DFT results

[r²SCAN+SOC] InAuPdY in F-43m, neutral antisite Y on the In sublattice (Y_In), 32-atom cell: near-Fermi-level density of states (DOS, window half-width ≈ 0.4 eV) = 0.447 states/eV per atom
[vdW-DF-C09] δ-Al3FeSi2 in Pbcn: near-Fermi-level density of states (DOS, window half-width ≈ 0.4 eV) = 0.257 states/eV per atom
[optB86b-vdW] In4CuAu in P4/mmm: near-Fermi-level density of states (DOS, window half-width ≈ 0.4 eV) = 0.356 states/eV per atom
[HISS] Cd2Re3Mn3Ge4 in Cmmm: near-Fermi-level density of states (DOS, window half-width ≈ 0.4 eV) = 0.370 states/eV per atom, spin polarisation of the electronic states near the Fermi level = -38.12 %, largest local magnetic moment (spin contribution) = 4.153 Bohr magnetons
[SOGGA] RuO2 in Pa-3, Bi substituting for Ru, 1 in 8: near-Fermi-level density of states (DOS, window half-width ≈ 0.4 eV) = 0.587 states/eV per atom
[DFT-HSE06] Al3Pd2PtZr3 in P31m, Au replacing Pd (Au_Pd), 1 in 6: near-Fermi-level density of states (DOS, window half-width ≈ 0.4 eV) = 0.444 states/eV per atom
[DFT-PBEsol] Nb4Ta3CN6 in I4mm, Sb replacing Nb (Sb_Nb) (site 3 of 4), 12.5% Sb: near-Fermi-level density of states (DOS, window half-width ≈ 0.4 eV) = 0.408 states/eV per atom
[DFT (LDA)] GaRu3Ti2 in P-3m1: near-Fermi-level density of states (DOS, window half-width ≈ 0.4 eV) = 0.579 states/eV per atom
[HSEsol] ZrSe in P4/nmm: near-Fermi-level density of states (DOS, window half-width ≈ 0.4 eV) = 0.406 states/eV per atom
[BEEF-vdW] Ni3Cr3C2N2 in Cm: near-Fermi-level density of states (DOS, window half-width ≈ 0.4 eV) = 0.737 states/eV per atom, spin polarisation of the electronic states near the Fermi level = 11.75 %, largest local magnetic moment (spin contribution) = 1.258 Bohr magnetons
[HSEsol] In2Ti6N in P4/mmm: near-Fermi-level density of states (DOS, window half-width ≈ 0.4 eV) = 0.785 states/eV per atom
[DFT-r2SCAN] Fe5O8 in C2/m: near-Fermi-level density of states (DOS, window half-width ≈ 0.4 eV) = 0.261 states/eV per atom, spin polarisation of the electronic states near the Fermi level = -77.44 %, largest local magnetic moment (spin contribution) = 4.045 Bohr magnetons
[DFT-PBEsol] V5RhSi2 in P-4m2: near-Fermi-level density of states (DOS, window half-width ≈ 0.4 eV) = 0.673 states/eV per atom
[vdW-DF-cx] hexagonal close-packed Ru, substitutional Be atom (Be_Ru), 1 in 36: near-Fermi-level density of states (DOS, window half-width ≈ 0.4 eV) = 0.842 states/eV per atom
[DFT-HSE06] Co6NbTi5 in Immm: near-Fermi-level density of states (DOS, window half-width ≈ 0.4 eV) = 0.464 states/eV per atom
[DFT-HSE06] Fe2LaBa3O9 in P-3m1, neutral vacancy on the Ba sublattice (V_Ba) (9-fold site), 30-atom cell: near-Fermi-level density of states (DOS, window half-width ≈ 0.4 eV) = 0.049 states/eV per atom, spin polarisation of the electronic states near the Fermi level = -11.60 %, total magnetic moment per cell = 12 Bohr magnetons, largest local magnetic moment (spin contribution) = 2.952 Bohr magnetons
[DFT-PBEsol] Pb2Sn2TiTa11 in C2: near-Fermi-level density of states (DOS, window half-width ≈ 0.4 eV) = 1.002 states/eV per atom, ΔH_mix relative to Ti6SnPb (F4132) and Ta6SnPb (F4132) = 4.637 meV per atom
[DFT-r2SCAN] Ti5Te4 in I4/m, Ga substituting for Ti (12-fold site), 1 in 15: near-Fermi-level density of states (DOS, window half-width ≈ 0.4 eV) = 0.752 states/eV per atom
[DFT-HSE06] HfTi4NbN6 in Pm: near-Fermi-level density of states (DOS, window half-width ≈ 0.4 eV) = 0.303 states/eV per atom
[MS1] In3La10Sb3 in P-62m, neutral antisite In on the La sublattice (In_La) (14-fold site), 32-atom cell: near-Fermi-level density of states (DOS, window half-width ≈ 0.4 eV) = 1.052 states/eV per atom
[DFT-r2SCAN] ordered Sn0.375Ge0.375Si0.25 in Pm, As replacing Sn (As_Sn) (next to 2 Ge, 1 Si and 1 Sn), 1 in 12: near-Fermi-level density of states (DOS, window half-width ≈ 0.4 eV) = 0.163 states/eV per atom
[DFT-HSE06] Sn4CuAu3 in P-3m1, In replacing Sn (In_Sn) (site 1 of 4), 1 in 24: near-Fermi-level density of states (DOS, window half-width ≈ 0.4 eV) = 0.303 states/eV per atom
[DFT-r2SCAN] Mo7TaN8 in Cm, O replacing N (O_N) (site 5 of 6), 1 in 16: near-Fermi-level density of states (DOS, window half-width ≈ 0.4 eV) = 0.357 states/eV per atom
[DFT-PBEsol] Al4Au3MgCa2 in P-4m2, neutral antisite Mg on the Al sublattice (Mg_Al) (site 2 of 3), 30-atom cell: near-Fermi-level density of states (DOS, window half-width ≈ 0.4 eV) = 0.505 states/eV per atom